DFT results

| crystal | space group | case | method | remark | result |
|---|---|---|---|---|---|
| hexagonal LaNi6Ge4 | P-6m2 | point defect As(Ge) (9-fold site), site fraction 1/12 | r2SCAN | - | density of electronic states g(E) within roughly 0.4 eV on either side of the Fermi level 0.577 states/eV per atom |
| tetragonal ordered Ba0.5Sr0.5InAlTe4 | P422 | - | PBEsol | - | E_f -0.79 eV atom⁻¹ |
| RbLiMoO4 | Cc | - | GW (G0W0@r²SCAN) | - | computed maximum bandgap in the neighbourhood of the Fermi energy 7.015 eV; computed gap between the highest occupied and lowest unoccupied levels 7.015 eV |
| trigonal Mg2Y3In | P-3m1 | (10-10)-oriented surface, 9.1-Å-thick slab | r2SCAN | - | density of electronic states g(E) within roughly 0.2 eV on either side of the Fermi level 1.107 states/eV per atom |
| tetragonal Y2Sc2In2O | I4/mmm | - | LDA | doubtful: the average over energy may be far from the value at the Fermi level itself, and can even change the other way | density of electronic states g(E) within roughly 0.4 eV on either side of the Fermi level 0.613 states/eV per atom |
| orthorhombic MgZn2NiO4 | Cmmm | - | HSE06 | - | incompressibility 188 GPa |
| hexagonal Y5Ge3 | P63/mcm | point defect Zn(Ge), site fraction 1/12 | r2SCAN | - | lattice constant a 8.494 Å; lattice constant c 6.481 Å; ⟨d_NN⟩ (dopant site, 11-fold coordination) 3.227 Å; per-atom volume change ΔV/V_0 0.543 % |
| tetragonal Ti3TaRu2 | P4/mmm | point defect Nb(Ta), site fraction 1/4 | HSE06 | - | density of electronic states g(E) within roughly 0.4 eV on either side of the Fermi level 0.476 states/eV per atom |
| monoclinic ordered PdSe0.5S1.5 | P21 | - | HISS | - | computed maximum bandgap in the neighbourhood of the Fermi energy 1.647 eV; computed gap between the highest occupied and lowest unoccupied levels 1.647 eV |
| perovskite LaTiO3 | Pnma | (1 0 0)-oriented surface, 11.2-Å-thick slab | optPBE-vdW | - | vacuum work function 3.03 eV |
| monoclinic RuCu4Al5 | Cm | point defect Ru(Al)^0 (next to 5 Al, 5 Cu and 1 Ru), 30-atom supercell, elemental reference states | PBEsol | - | E_f 1.74 eV |
| monoclinic Sr2AgGa | P21/m | point defect Ba(Sr) (next to 4 Ag and 3 Ga), site fraction 1/16 | r²SCAN+SOC | doubtful: it includes the strain energy of another functional's geometry | energy of substitution 0.05 eV |
| hexagonal SrTa4O11 | P6322 | point defect Si(O) (site 3 of 3), site fraction 1/22 | HSE06 | - | energy of substitution 8.42 eV |
| trigonal RbMgIrCl6 | P312 | - | TASK | doubtful | electron effective mass m* 7.34 m_0 |
| Hf4Ir4Co4ZnIn3 | P-43m | - | r2SCAN | - | density of electronic states g(E) within roughly 0.4 eV on either side of the Fermi level 0.314 states/eV per atom; spin polarization near the Fermi level 49.02 %; max. atomic spin moment m_s 1.233 μB |
| monoclinic FePt2Ni6 | C2/m | (0 0 1)-oriented surface, 21.6-Å-thick slab | AM05 | - | vacuum work function 4.59 eV |